Computed values

formula	space group	case	method	result
Ti4CrCN4	R-3m	neutral N-site vacancy (V_N) (next to 3 Cr and 3 Ti), periodic cell with 40 atoms	r2SCAN	near-Fermi-level density of states (DOS, window half-width ≈ 0.4 eV) 0.368 states/eV per atom; spin polarization near the Fermi level -11.33 %; total spin moment per cell 7.205 Bohr magnetons; highest spin moment of any atom 2.356 Bohr magnetons
h-TiAl2	-	-	r2SCAN	near-Fermi-level density of states (DOS, window half-width ≈ 0.4 eV) 0.447 states/eV per atom
Pd3Au3Ga2	P-62m	Zn substituting for Pd, 1 in 9	r2SCAN	near-Fermi-level density of states (DOS, window half-width ≈ 0.4 eV) 0.353 states/eV per atom
Ca2Cu4Zn3Al	P-4m2	neutral Cu-on-Zn antisite defect (Cu_Zn) (4-fold site), periodic cell with 30 atoms	vdW-DF-C09	near-Fermi-level density of states (DOS, window half-width ≈ 0.4 eV) 0.442 states/eV per atom
HfCo5	F-43m	-	LDA	near-Fermi-level density of states (DOS, window half-width ≈ 0.4 eV) 1.517 states/eV per atom; spin polarization near the Fermi level -64.27 %; highest spin moment of any atom 1.602 Bohr magnetons
Nb11W	Immm	-	r2SCAN	near-Fermi-level density of states (DOS, window half-width ≈ 0.4 eV) 1.273 states/eV per atom
Mg3TaPd4	P4/mmm	substitutional Nb on the Ta site (Nb_Ta), on 1 of 4 sublattice sites	r2SCAN+D3(BJ)-ATM	near-Fermi-level density of states (DOS, window half-width ≈ 0.4 eV) 0.404 states/eV per atom
PdNi2Ge4	R-3m	-	HISS	near-Fermi-level density of states (DOS, window half-width ≈ 0.4 eV) 0.254 states/eV per atom
IrCoZn6	Pmm2	neutral Zn-site vacancy (V_Zn) (site 2 of 4), periodic cell with 32 atoms	HISS	near-Fermi-level density of states (DOS, window half-width ≈ 0.4 eV) 0.294 states/eV per atom
Nb2WMo	P4/mmm	neutral Nb-site vacancy (V_Nb), periodic cell with 32 atoms	PBEsol	near-Fermi-level density of states (DOS, window half-width ≈ 0.4 eV) 0.751 states/eV per atom
Hf2PdNi3Al2	P3m1	neutral Hf-on-Pd antisite defect (Hf_Pd), periodic cell with 32 atoms	PBEsol	near-Fermi-level density of states (DOS, window half-width ≈ 0.4 eV) 0.573 states/eV per atom
TiTlSn	P21/m	-	r2SCAN	near-Fermi-level density of states (DOS, window half-width ≈ 0.4 eV) 0.528 states/eV per atom